DFT results

r2SCAN+rVV10 predicts that a C atom (bonded to 2 C and N) of intact adsorbed aniline on Cu2O(111) (clean surface) (adsorption density 0.81 nm⁻²) (remark: another termination may be more stable; the surface is metastable, as it has a lower form; includes a rearrangement of the slab) has a bond length C-C of 1.39 Å, a bond length C-N of 1.45 Å and a height above the adsorbate-free surface's top heavy atom of 1.9 Å.
HSE06 at r2SCAN's lattice gives Mg on Si's site next to interstitial C in 4H-SiC (space group P63mc) (4H polytype, charge +1, Cs symmetry) a bond length C-C (the shortest at the defect) of 1.517 Å and a mean distance from Mg to 2 C neighbours (for the defect's Mg) of 1.901 Å.